Simulation summary

Formula & Space group & Theory & Result \\
\hline
Al6PAs4Sb & P3m1 & LDA & hole mass (harmonic mean over directions) 0.284 m_e \\
intermetallic ZrNb2Pt & P42/mmc & PET-OMat-S (machine-learned potential) & formation energy -0.45 eV per atom \\